According to r2SCAN with a full core hole, an O atom (neighbours Ga at 2.03 Å (which has 5 O), In at 2.09 Å (5 O), In at 2.16 Å (4 O), Zn at 2.21 Å (4 O)) in amorphous InGaZnO4 of low density (4.75 g/cm³) (defect-free, quenched sample 1, 1 eV broadening, energy scale calibrated to ZnO's measured peak) (remark: not checked against measurements; a learned potential made the glass) has a peak cross-section of the O K-edge absorption (1st of 4 peaks) of 1.02 Mb, a peak cross-section of the O K-edge absorption (2nd of 4 peaks) of 0.96 Mb, a peak cross-section of the O K-edge absorption (3rd of 4 peaks) of 0.70 Mb and a peak cross-section of the O K-edge absorption (4th of 4 peaks) of 0.38 Mb.